Calculated properties

CrAlSe3 (space group #11), free-standing 2D crystal, 2-layer slab by rVV10 -> CBM effective mass 0.87 m_0
Ti2GeO6 (space group #136) by r2SCAN -> CBM effective mass 1.26 m_0
Be2HgZnTe4 (space group #156) by HSE06 -> CBM effective mass 0.16 m_0
Ga6Te4SeS (space group Cm), sheet, 2 layers by HSE06+D3(BJ) -> CBM effective mass 0.31 m_0
Ba2SrCl6 (space group Immm) by r2SCAN (remark: doubtful) -> CBM effective mass 0.93 m_0
Y2In2SeS5 (space group #8) by r²SCAN+D3(BJ) -> CBM effective mass 0.22 m_0
Ag2GeS3 (space group #9) by HSEsol -> CBM effective mass 0.18 m_0
BaSrSnGeN4 (space group #82) by HSE06 -> CBM effective mass 0.29 m_0
Cu3AgSi2S2Se4 (space group P1) by PBEsol -> CBM effective mass 0.13 m_0
AlGeTe3 (space group P-31m), sheet, 1 layer by r²SCAN+D3(BJ) -> CBM effective mass 0.26 m_0
Rb2K2CdP2 (space group #166) by PBEsol -> CBM effective mass 0.26 m_0
InGaAlAs3 (space group #156) by SCAN -> CBM effective mass 0.04 m_0
LaCrCl6 (space group #225) by PBEsol+U (remark: doubtful) -> CBM effective mass 0.73 m_0
Ga2Al3AsSb4 (space group #8) by LDA -> CBM effective mass 0.04 m_0
BeTlSbCl6 (space group #143) by HSE12s -> CBM effective mass 1.33 m_0
SnPbHgO2Cl2 (space group #8) by r2SCAN -> CBM effective mass 0.55 m_0